Calculated properties

compound & case & method & remark & C_Q(¹⁷O) [MHz] \\
\hline
a-InGaO (In:Ga = 1:5) & O atom (bonded to 3 Ga; 2.79 Å from the defect) at an O vacancy holding two H (charge +2; as one H on metal and a hydroxyl; the missing O was bonded to 3 Ga; nearest metals Ga at 1.9 Å, Ga at 2.2 Å, Ga at 2.3 Å, In at 3.5 Å and Ga at 3.7 Å) & HSE06 on r²SCAN geometries & such values missed their lab check; a learned potential made the glass & 4.93 \\